Relaxed structures from a DFT study of these cases:
- N on O's site with added H near the interface of amorphous Al2O3 on amorphous In3GaZn2O8
- N on O's site near the interface of amorphous Al2O3 on amorphous In3GaZn2O8

They can include metastable forms and reference structures, such as a clean host or a free molecule. Learned potentials proposed many of the starting structures, and made any amorphous part.

A periodic cell (Al52Ga10HIn30NO157Zn20, charge +2), relaxed in HSE06:
271
Lattice="11 0 0 0 11 0 0 0 26.1985" pbc="T T T"
O 0.936 4.857 0.001
O 0.318 10.086 0.205
In 8.272 3.487 0.304
O 7.505 9.408 0.258
O 5.541 7.084 0.634
Zn 3.547 0.253 0.719
In 2.554 3.642 0.662
Zn 6.84 0.149 0.817
O 9.194 5.132 1.079
Ga 5.695 5.182 1.064
In 3.481 7.422 1.132
In 9.372 9.172 1.08
O 5.902 3.119 1.165
O 1.339 7.776 1.176
In 10.935 6.229 1.298
O 3.805 5.167 1.412
Zn 0.019 2.288 1.564
O 9.157 2.229 1.654
O 3.307 1.917 1.821
O 3.271 9.617 1.755
Zn 1.316 9.721 1.99
O 9.425 7.51 2.378
O 5.838 10.971 2.51
O 0.823 0.655 2.591
O 1.28 3.41 2.573
O 8.804 10.483 2.621
Zn 8.412 5.724 2.737
In 5.232 2.016 2.792
O 6.484 5.585 2.779
O 3.983 7.191 3.208
Ga 2.185 1.725 3.373
Zn 3.982 5.103 3.389
Zn 8.821 2.699 3.455
Ga 10.291 0.019 3.56
O 0.541 6.406 3.562
In 4.215 9.569 3.588
O 0.197 9.362 3.697
O 7.083 1.988 3.863
O 9.391 4.473 4.054
Ga 10.189 7.663 4.09
O 3.584 0.56 4.216
O 4.574 3.45 4.2
In 7.207 10.694 4.182
Zn 2.343 7.067 4.336
In 0.534 4.372 4.377
In 6.24 6.829 4.514
O 9.954 1.486 4.561
O 5.905 8.986 4.674
O 2.509 5.207 4.858
O 8.408 7.13 4.903
O 1.671 2.421 5.04
O 2.975 8.718 5.216
Zn 1.146 9.325 5.437
In 6.353 2.928 5.555
O 8.794 10.183 5.555
O 6.726 4.996 5.74
O 10.782 7.936 5.904
O 6.356 0.632 5.966
Zn 4.34 0.726 5.978
In 3.087 3.675 6.003
In 8.821 5.026 6.034
O 4.949 6.761 6.2
In 9.145 1.09 6.432
O 10.941 4.694 6.493
Zn 1.322 1.309 6.671
O 4.645 2.607 6.749
O 8.167 2.999 6.725
In 8.737 8.423 6.706
In 4.586 8.624 6.784
O 1.308 10.408 6.947
Zn 0.153 6.468 7.253
Zn 5.639 5.437 7.391
O 10.7 1.661 7.585
O 9.093 6.503 7.572
O 4.314 10.524 7.554
O 2.192 2.795 7.757
O 6.914 8.813 7.793
In 6.407 10.928 7.994
O 8.312 0.666 8.328
Ga 0.904 9.363 8.381
O 3.981 4.995 8.565
In 0.208 3.277 8.688
N 1.149 7.42 8.656
O 10.021 9.441 8.747
In 4.027 2.649 8.814
In 7.746 2.835 8.817
O 5.953 1.794 8.911
O 6.755 4.838 8.917
O 4.392 8.158 9.018
Zn 8.536 5.7 9.23
Zn 2.954 6.799 9.179
H 2.305 4.55 9.347
O 9.38 3.969 9.551
In 6.489 8.284 9.824
O 1.54 4.35 9.91
O 0.43 7.166 9.942
O 1.704 10.049 9.859
In 3.786 10.107 9.851
In 9.485 0.251 9.982
O 5.944 10.298 10.148
O 3.401 1.193 10.194
Ga 10 8.284 10.211
O 8.418 7.345 10.326
O 10.848 1.744 10.361
In 5.139 5.082 10.372
Zn 1.477 0.812 10.619
O 8.052 1.688 10.821
O 4.823 3.169 10.806
Zn 6.132 1.368 10.866
O 3.299 6.263 11.103
O 6.046 6.69 11.175
O 9.857 9.654 11.472
In 9.375 2.993 11.731
In 1.726 5.12 11.908
Ga 3.619 2.247 11.969
O 3.685 9.581 12.013
Zn 7.896 6.482 12.129
O 10.967 4.089 12.324
In 4.445 7.567 12.326
O 2.143 1.177 12.421
O 7.981 4.572 12.443
O 5.178 1.318 12.709
O 3.076 3.814 12.816
O 6.155 8.661 12.771
Zn 5.354 10.38 12.928
Ga 9.918 9.052 13.24
O 10.055 1.52 13.298
O 8.668 7.695 13.417
O 0.595 8.362 13.629
In 2.376 9.502 13.633
Ga 0.853 1.44 13.66
O 1.071 5.63 13.973
O 3.325 7.559 13.997
O 5.709 3.921 14.134
Al 0.005 4.244 14.072
Al 7.569 4.259 14.152
Ga 5.936 2.087 14.261
O 7.726 2.455 14.411
Zn 3.853 4.43 14.427
In 7.14 8.609 14.588
O 1.241 10.935 14.63
O 0.969 2.927 14.725
O 6.346 10.599 14.663
O 9.456 4.585 14.809
O 9.419 9.976 14.787
Al 0.79 7.087 14.865
In 9.142 1.123 15.194
O 7.287 5.725 15.264
O 10.211 7.26 15.745
O 3.063 9.42 15.688
Al 8.988 5.958 15.849
Al 3.624 7.662 15.841
O 5.242 1.631 15.946
O 4.058 5.801 15.875
O 5.633 7.718 15.919
O 1.903 6.903 16.198
Al 9.789 8.963 16.248
Al 6.139 0.119 16.321
O 3.021 3.566 16.271
Al 5.795 5.888 16.34
Al 1.82 10.532 16.304
Al 1.209 2.672 16.495
O 8.089 8.525 16.581
O 10.374 2.114 16.654
Al 2.36 5.227 16.699
O 7.824 0.456 16.779
O 2.041 1.174 16.882
O 0.279 9.709 16.945
Al 4.54 2.923 16.983
O 0.647 4.329 17.059
O 5.758 4.218 17.181
O 8.895 5.142 17.41
O 5.497 9.867 17.38
Al 9.78 3.58 17.465
Al 6.556 8.296 17.471
O 3.839 7.773 17.843
O 8.044 2.902 17.876
O 6.659 6.431 17.926
Al 7.286 4.495 18.081
O 2.58 10.273 18.193
Al 4.084 9.422 18.332
Al 7.917 1.243 18.358
O 4.197 2.073 18.457
O 2.536 5.327 18.45
Al 2.531 1.155 18.711
Al 0.817 9.621 18.684
O 1.413 2.59 18.831
Al 2.71 6.984 18.951
Al 1.104 4.392 19.104
O 6.462 0.616 19.164
O 10.184 3.51 19.241
O 1.326 8.01 19.178
O 6.819 8.56 19.23
O 10.151 9.094 19.297
O 9.329 0.891 19.371
O 0.017 5.756 19.491
O 0.786 0.216 19.574
Al 10.885 1.863 19.572
Al 7.216 6.828 19.68
O 7.508 4.783 19.849
Al 5.066 1.562 19.947
Al 10.665 7.45 19.943
Al 9.427 5.058 20.055
O 8.918 6.829 20.083
O 4.52 9.384 20.128
Al 6.368 10.007 20.287
Al 9.466 10.359 20.265
O 3.364 0.887 20.375
O 3.433 6.79 20.542
O 5.902 2.87 20.939
O 1.822 4.33 20.917
O 5.928 6.414 20.862
O 7.959 10.214 21.075
O 0.424 1.913 21.302
Al 6.112 4.67 21.312
Al 4.81 7.783 21.285
O 5.564 0.394 21.394
Al 0.928 0.193 21.475
Al 3.783 10.5 21.469
Al 2.943 5.509 21.642
O 0.171 7.427 21.649
O 2.074 9.843 21.569
O 9.797 4.642 21.745
O 10.393 10.396 21.74
O 6.144 8.801 21.946
Al 1.37 3.105 22.106
O 4.352 4.571 22.208
Al 6.431 1.734 22.262
Al 1.707 8.158 22.405
Al 0.153 5.766 22.595
O 3.622 8.261 22.591
Al 7.554 9.512 22.637
O 8.117 2.172 22.727
O 7.166 4.79 22.83
O 1.926 6.319 22.825
O 2.765 2.376 22.971
Al 8.741 3.906 22.957
O 3.966 10.89 23.289
O 0.973 0.418 23.428
O 0.716 4.063 23.384
Al 10.434 9.958 23.422
Al 4.114 3.385 23.512
O 8.969 8.849 23.469
O 7.025 10.965 23.633
O 5.554 2.356 23.689
Al 2.624 0.833 23.853
O 10.059 5.966 23.948
O 0.74 8.807 23.885
O 5.006 6.386 24.1
Al 8.33 1.199 24.238
Al 4.102 7.829 24.215
Al 6.543 5.693 24.251
Al 5.37 10.711 24.349
Al 9.26 7.372 24.463
O 9.777 0.249 24.557
O 9.313 3.473 24.602
O 5.343 9.018 24.825
O 7.559 7.042 24.855
Al 0.023 3.919 24.977
Al 0.483 0.606 25.309
O 3.962 3.34 25.29
O 2.795 7.998 25.372
O 2.302 0.583 25.521
Al 5.634 2.531 25.608
O 6.55 4.539 25.599
Al 1.022 8.456 25.643
O 7.408 1.726 25.655
O 5.16 0.679 25.832
O 0.412 2.323 25.818
Al 6.508 8.121 25.821
O 10.238 7.797 25.879

A periodic cell (Al52Ga10HIn30NO157Zn20, charge +1, net moment 1 μB), relaxed in HSE06:
271
Lattice="11 0 0 0 11 0 0 0 26.1985" pbc="T T T"
O 0.313 10.037 0.219
O 7.506 9.446 0.255
In 8.237 3.514 0.387
O 5.513 7.155 0.629
In 2.557 3.731 0.655
Zn 6.904 0.21 0.808
Zn 3.579 0.313 0.771
O 9.214 5.161 1.054
Ga 5.713 5.269 1.061
In 3.445 7.439 1.11
In 9.347 9.062 1.088
O 5.955 3.186 1.155
O 1.287 7.677 1.16
O 3.837 5.202 1.423
In 0.083 5.973 1.453
Zn 0.042 2.425 1.621
O 9.171 2.258 1.717
O 3.24 9.653 1.763
O 3.269 2.024 1.918
Zn 1.301 9.67 1.959
O 1.017 3.981 2.319
O 5.834 0.125 2.439
O 9.412 7.482 2.441
O 0.845 0.783 2.569
O 8.817 10.491 2.571
Zn 8.417 5.731 2.73
In 5.315 2.119 2.787
O 6.482 5.641 2.788
O 3.887 7.228 3.176
Zn 4.071 5.165 3.422
Ga 10.3 0.086 3.462
Ga 2.321 1.52 3.47
Zn 8.838 2.724 3.534
O 0.197 9.427 3.638
In 4.223 9.44 3.594
O 0.521 6.486 3.665
O 7.121 1.978 3.954
O 9.393 4.504 4.063
Ga 10.147 7.724 4.146
In 7.224 10.682 4.139
O 4.652 3.493 4.212
O 6.098 8.92 4.191
O 3.533 0.374 4.301
Zn 2.279 7.088 4.313
In 0.585 4.43 4.373
O 9.978 1.456 4.589
In 6.361 6.903 4.606
O 1.729 2.553 4.888
O 2.61 5.257 4.885
O 8.478 7.129 5.05
O 2.912 8.703 5.207
Zn 1.133 9.453 5.378
In 6.303 2.909 5.617
O 8.75 10.125 5.623
O 6.75 5.015 5.737
O 10.79 8.079 5.928
O 6.34 0.481 5.991
Zn 4.327 0.514 6.064
In 3.119 3.776 6.13
In 8.875 5.036 6.07
In 9.079 1.042 6.432
O 0.024 4.784 6.403
O 5.194 7.052 6.372
Zn 1.194 1.516 6.513
O 4.549 2.409 6.659
O 8.122 2.982 6.731
O 1.243 10.63 6.834
In 8.816 8.419 6.895
Zn 0.333 6.544 7.135
In 3.801 8.289 7.157
Zn 5.746 5.518 7.375
O 10.607 1.841 7.484
O 4.309 10.322 7.65
O 9.297 6.463 7.66
O 2.149 2.786 7.753
N 1.733 7.774 7.835
In 6.426 10.755 8.005
O 7.23 8.8 8.249
Ga 0.957 9.521 8.246
O 4.108 4.742 8.283
O 8.341 0.592 8.362
In 4.059 2.595 8.754
In 7.761 2.799 8.824
In 0.237 3.191 8.823
O 5.976 1.723 8.863
O 6.82 4.848 8.921
O 10.189 9.285 8.866
H 2.281 4.637 9.291
Zn 8.581 5.686 9.272
O 4.137 8.11 9.338
O 9.387 3.907 9.627
O 1.75 9.957 9.842
O 1.551 4.41 9.887
Zn 2.396 7.418 9.857
In 3.865 10.158 9.885
In 9.447 0.144 10.039
O 3.389 1.21 10.184
In 5.036 5.175 10.187
O 10.864 1.618 10.347
In 6.795 8.401 10.271
O 5.97 10.358 10.266
Ga 10.291 8.161 10.396
O 8.665 7.244 10.498
Zn 1.504 0.717 10.656
O 0.718 7.097 10.722
O 4.818 3.233 10.761
Zn 6.112 1.434 10.851
O 8.053 1.629 10.855
O 3.351 6.223 11.161
O 6.128 6.599 11.2
O 9.883 9.619 11.54
In 9.369 2.934 11.758
Ga 3.594 2.358 11.933
In 1.586 5.268 11.883
O 3.706 9.57 12.059
Zn 8.029 6.341 12.182
In 4.54 7.548 12.298
O 2.156 1.228 12.41
O 10.964 4.025 12.352
O 8.027 4.477 12.528
O 6.301 8.737 12.572
O 5.147 1.373 12.702
O 2.996 3.895 12.79
Zn 5.371 10.422 12.853
O 10.064 1.484 13.325
Ga 9.928 9.024 13.299
O 8.679 7.644 13.488
Ga 0.875 1.435 13.663
O 0.602 8.361 13.733
In 2.41 9.449 13.668
O 0.999 5.638 14.004
O 3.447 7.548 13.99
Al 0.001 4.209 14.097
O 5.697 3.934 14.178
Al 7.569 4.208 14.216
Ga 5.888 2.104 14.258
Zn 3.833 4.489 14.361
O 7.69 2.409 14.453
In 7.13 8.589 14.555
O 6.274 10.516 14.644
O 1.28 10.923 14.619
O 0.969 2.902 14.752
O 9.4 9.961 14.818
O 9.464 4.529 14.899
Al 0.742 7.065 14.935
In 9.148 1.108 15.211
O 7.295 5.689 15.298
O 3.054 9.382 15.715
O 10.19 7.245 15.826
Al 3.642 7.638 15.844
O 5.215 1.6 15.937
O 4.055 5.775 15.882
Al 8.98 5.937 15.898
O 5.638 7.692 15.89
O 1.92 6.884 16.2
Al 6.115 0.087 16.297
O 3.007 3.546 16.29
Al 5.789 5.856 16.343
Al 9.762 8.959 16.289
Al 1.817 10.516 16.304
Al 1.221 2.657 16.522
O 8.063 8.521 16.587
O 10.377 2.084 16.672
Al 2.367 5.204 16.703
O 7.796 0.432 16.765
O 2.048 1.151 16.888
O 0.27 9.708 16.949
Al 4.523 2.896 16.983
O 0.638 4.324 17.055
O 5.743 4.189 17.189
Al 9.774 3.566 17.441
O 5.477 9.847 17.37
O 8.882 5.134 17.465
Al 6.534 8.282 17.466
O 8.034 2.883 17.852
O 6.628 6.421 17.921
O 3.848 7.753 17.85
Al 7.264 4.464 18.092
O 2.574 10.258 18.206
Al 7.897 1.224 18.345
Al 4.075 9.407 18.338
O 4.191 2.056 18.468
O 2.533 5.317 18.453
Al 2.526 1.143 18.722
Al 0.813 9.622 18.688
O 1.406 2.584 18.809
Al 2.7 6.976 18.952
Al 1.09 4.387 19.093
O 6.444 0.612 19.157
O 10.181 3.499 19.213
O 1.313 8.004 19.166
O 6.788 8.553 19.227
O 10.14 9.101 19.291
O 9.317 0.884 19.354
O 0.01 5.761 19.456
O 0.777 0.215 19.569
Al 10.873 1.856 19.557
Al 7.185 6.821 19.673
O 7.477 4.776 19.846
Al 10.642 7.447 19.917
Al 5.06 1.566 19.974
Al 9.408 5.056 19.981
O 8.897 6.825 20.023
O 4.499 9.384 20.132
Al 6.347 10.008 20.285
Al 9.455 10.363 20.268
O 3.336 0.898 20.395
O 3.407 6.796 20.553
O 1.81 4.327 20.908
O 5.905 6.416 20.863
O 5.89 2.865 20.969
O 7.94 10.224 21.06
O 0.421 1.91 21.288
Al 6.101 4.666 21.327
Al 4.793 7.788 21.298
O 5.547 0.397 21.385
Al 0.921 0.196 21.483
Al 3.766 10.507 21.479
O 0.119 7.439 21.63
O 2.052 9.838 21.559
O 9.8 4.647 21.651
Al 2.91 5.516 21.652
O 10.376 10.417 21.748
O 6.125 8.82 21.955
Al 1.342 3.113 22.097
O 4.326 4.591 22.22
Al 6.472 1.712 22.306
Al 1.663 8.164 22.398
Al 0.072 5.769 22.539
O 3.585 8.269 22.59
Al 7.515 9.591 22.648
O 8.131 2.3 22.709
O 7.141 4.863 22.839
O 1.848 6.313 22.812
O 2.724 2.42 23.018
Al 8.782 4.106 22.998
O 0.603 4.055 23.344
O 3.947 10.926 23.288
O 0.978 0.416 23.442
Al 10.4 9.989 23.438
Al 4.105 3.405 23.522
O 8.925 8.899 23.467
O 6.996 0.087 23.574
O 5.546 2.39 23.695
O 9.768 5.895 23.772
Al 2.612 0.858 23.883
O 0.693 8.8 23.87
O 4.95 6.432 24.109
Al 6.495 5.755 24.248
Al 4.078 7.895 24.223
Al 8.486 1.476 24.263
Al 5.371 10.796 24.343
Al 9.184 7.382 24.419
O 9.789 0.308 24.572
O 9.309 3.36 24.616
O 7.492 7.112 24.845
O 5.319 9.093 24.817
Al 0.045 3.81 24.972
O 3.971 3.377 25.306
Al 0.494 0.573 25.364
O 2.756 8.028 25.366
O 2.312 0.587 25.556
Al 5.646 2.57 25.6
O 6.56 4.612 25.6
Al 0.953 8.386 25.634
O 7.42 1.781 25.661
O 5.151 0.747 25.832
O 10.193 7.768 25.805
Al 6.475 8.197 25.823
O 0.419 2.293 25.865
O 0.981 4.896 26.001

A periodic cell (Al52Ga10HIn30NO157Zn20), relaxed in HSE06:
271
Lattice="11 0 0 0 11 0 0 0 26.1985" pbc="T T T"
O 7.531 9.455 0.242
O 0.335 10.045 0.214
In 8.232 3.529 0.403
O 5.514 7.168 0.612
In 2.577 3.728 0.669
Zn 6.952 0.227 0.803
Zn 3.602 0.316 0.785
O 9.242 5.164 1.044
O 5.98 3.188 1.138
Ga 5.726 5.285 1.058
In 3.454 7.448 1.121
O 1.3 7.685 1.149
In 9.373 9.071 1.084
O 3.853 5.205 1.423
In 0.109 5.973 1.464
Zn 0.053 2.407 1.634
O 9.178 2.262 1.707
O 3.263 9.651 1.768
O 3.286 2.023 1.922
Zn 1.324 9.69 1.968
O 1.042 3.963 2.316
O 5.867 0.138 2.41
O 9.455 7.478 2.416
O 0.87 0.788 2.584
O 8.847 10.499 2.553
Zn 8.449 5.734 2.735
In 5.347 2.119 2.775
O 6.516 5.656 2.759
O 3.903 7.218 3.181
Zn 4.086 5.152 3.436
Ga 10.318 0.073 3.486
Ga 2.346 1.538 3.497
Zn 8.855 2.724 3.534
O 0.56 6.477 3.644
O 0.232 9.428 3.636
In 4.216 9.425 3.625
O 7.146 1.971 3.96
O 9.423 4.501 4.051
Ga 10.182 7.72 4.124
In 7.231 10.693 4.131
O 4.702 3.488 4.176
O 6.117 8.924 4.154
O 3.551 0.371 4.3
Zn 2.306 7.082 4.348
In 0.621 4.417 4.371
O 10.007 1.472 4.575
In 6.375 6.91 4.593
O 1.764 2.56 4.927
O 2.648 5.245 4.894
O 8.494 7.126 5.003
O 2.921 8.708 5.217
Zn 1.147 9.446 5.42
In 6.284 2.917 5.608
O 8.776 10.158 5.576
O 6.777 5.027 5.704
O 10.784 8.08 5.89
O 6.327 0.487 5.983
Zn 4.316 0.509 6.079
In 8.914 5.042 6.061
In 3.076 3.852 6.274
O 5.187 7.05 6.345
In 9.094 1.063 6.42
O 0.079 4.842 6.364
Zn 1.208 1.508 6.548
O 4.517 2.416 6.646
O 8.098 2.993 6.726
In 8.855 8.416 6.844
O 1.151 10.627 6.883
Zn 0.449 6.587 7.105
In 3.791 8.229 7.225
Zn 5.775 5.527 7.338
O 10.59 2.002 7.39
O 9.313 6.454 7.64
O 4.309 10.296 7.656
O 2.144 2.747 7.84
N 1.819 7.727 7.947
In 6.445 10.757 7.984
O 7.273 8.826 8.136
O 4.086 4.734 8.193
Ga 1.003 9.437 8.278
O 8.373 0.608 8.354
In 4.079 2.552 8.762
In 7.765 2.802 8.821
O 5.999 1.72 8.865
In 0.219 3.165 8.881
O 6.792 4.872 8.905
O 10.216 9.256 8.91
Zn 8.576 5.69 9.247
H 2.245 4.611 9.307
O 4.549 8.091 9.409
O 9.359 3.907 9.664
Zn 2.178 7.241 9.765
O 1.466 4.499 9.869
O 1.807 9.936 9.859
In 3.907 10.091 9.89
In 9.438 0.107 10.052
In 4.971 5.228 10.127
In 6.622 8.294 10.072
O 3.456 1.161 10.206
O 10.884 1.568 10.323
O 6.028 10.358 10.269
Ga 10.199 8.13 10.437
O 8.547 7.251 10.462
Zn 1.549 0.691 10.636
O 4.751 3.288 10.71
Zn 6.13 1.341 10.839
O 8.062 1.617 10.864
O 0.567 7.061 10.918
O 3.258 6.274 11.075
O 6.084 6.524 11.273
O 9.85 9.613 11.571
In 9.334 2.943 11.783
Ga 3.601 2.392 11.919
In 1.52 5.304 11.912
O 3.686 9.591 12.075
Zn 7.936 6.365 12.17
In 4.485 7.553 12.247
O 2.145 1.298 12.384
O 10.963 3.977 12.387
O 8.044 4.493 12.574
O 6.225 8.699 12.636
O 5.154 1.389 12.687
O 2.999 3.951 12.773
Zn 5.365 10.416 12.853
O 10.058 1.483 13.339
Ga 9.903 9 13.312
O 8.659 7.622 13.513
Ga 0.874 1.45 13.648
In 2.388 9.421 13.663
O 0.576 8.367 13.795
O 0.961 5.627 14.044
O 3.415 7.513 13.977
Al 10.981 4.189 14.129
O 5.694 3.92 14.203
Al 7.56 4.201 14.242
Ga 5.888 2.085 14.26
Zn 3.852 4.536 14.326
O 7.687 2.401 14.469
In 7.093 8.581 14.549
O 6.283 10.545 14.648
O 1.302 10.937 14.602
O 0.968 2.893 14.773
O 9.396 9.961 14.829
O 9.459 4.499 14.97
Al 0.724 7.058 14.969
In 9.151 1.099 15.217
O 7.286 5.673 15.333
O 3.045 9.367 15.714
Al 3.631 7.626 15.831
O 4.048 5.763 15.884
Al 8.966 5.937 15.926
O 10.179 7.238 15.867
O 5.62 7.683 15.904
O 5.216 1.601 15.951
O 1.917 6.876 16.22
Al 6.122 0.091 16.305
O 2.995 3.534 16.319
Al 9.748 8.96 16.292
Al 1.812 10.512 16.288
Al 5.777 5.851 16.361
Al 1.225 2.649 16.538
O 8.047 8.519 16.587
O 10.379 2.072 16.694
Al 2.365 5.193 16.706
O 7.803 0.427 16.779
O 2.046 1.137 16.896
O 0.267 9.709 16.947
Al 4.517 2.892 16.991
O 0.631 4.321 17.067
O 5.73 4.19 17.217
Al 9.775 3.574 17.427
O 5.474 9.849 17.372
O 8.881 5.146 17.505
Al 6.524 8.28 17.466
O 8.033 2.888 17.849
O 6.622 6.42 17.934
O 3.849 7.747 17.857
Al 7.259 4.463 18.104
O 2.575 10.252 18.215
Al 7.9 1.23 18.349
Al 4.074 9.402 18.338
O 4.191 2.046 18.477
O 2.531 5.314 18.459
Al 2.526 1.135 18.726
Al 0.815 9.624 18.683
O 1.411 2.582 18.809
Al 2.696 6.974 18.951
Al 1.085 4.386 19.089
O 6.448 0.615 19.159
O 10.184 3.502 19.209
O 1.31 8.005 19.166
O 6.788 8.556 19.227
O 10.14 9.106 19.294
O 9.317 0.892 19.362
O 0.013 5.766 19.456
O 0.776 0.217 19.568
Al 10.874 1.86 19.552
Al 7.184 6.826 19.677
O 7.476 4.772 19.858
Al 10.642 7.451 19.916
Al 5.061 1.564 19.982
Al 9.409 5.059 19.968
O 8.896 6.828 20.025
O 4.502 9.383 20.132
Al 6.349 10.009 20.283
Al 9.461 10.37 20.271
O 3.329 0.899 20.407
O 3.405 6.8 20.554
O 1.809 4.331 20.911
O 5.904 6.415 20.862
O 5.898 2.859 20.977
O 7.944 10.227 21.057
O 0.427 1.916 21.285
Al 6.109 4.662 21.327
Al 4.796 7.789 21.297
O 5.547 0.393 21.382
Al 0.932 0.202 21.48
Al 3.768 10.502 21.481
O 9.809 4.654 21.642
Al 2.913 5.518 21.649
O 0.121 7.443 21.63
O 2.052 9.835 21.553
O 10.383 10.429 21.749
O 6.134 8.816 21.949
Al 1.344 3.117 22.101
O 4.33 4.591 22.213
Al 6.487 1.699 22.317
Al 1.667 8.169 22.397
Al 0.076 5.772 22.532
O 3.591 8.279 22.589
Al 7.517 9.599 22.646
O 8.144 2.313 22.707
O 7.148 4.872 22.837
O 1.851 6.317 22.809
O 2.73 2.432 23.021
Al 8.795 4.129 22.998
O 0.603 4.061 23.347
O 3.952 10.931 23.287
O 0.995 0.425 23.439
Al 10.408 9.999 23.439
Al 4.116 3.413 23.523
O 8.931 8.911 23.462
O 6.986 0.093 23.554
O 5.556 2.397 23.692
O 9.76 5.9 23.759
Al 2.625 0.87 23.887
O 0.704 8.81 23.865
O 4.954 6.436 24.085
Al 6.502 5.769 24.244
Al 4.088 7.901 24.222
Al 8.539 1.533 24.272
Al 5.377 10.801 24.341
Al 9.189 7.393 24.413
O 9.807 0.323 24.57
O 9.324 3.364 24.614
O 7.496 7.128 24.835
O 5.332 9.098 24.81
Al 0.061 3.812 24.983
O 3.984 3.382 25.305
Al 0.515 0.576 25.367
O 2.769 8.035 25.362
O 2.332 0.596 25.559
O 7.438 1.79 25.648
Al 5.656 2.566 25.595
O 6.574 4.635 25.597
Al 0.968 8.393 25.632
O 5.162 0.753 25.825
O 10.205 7.782 25.787
Al 6.488 8.213 25.823
O 0.429 2.293 25.867
O 1.003 4.897 26.003
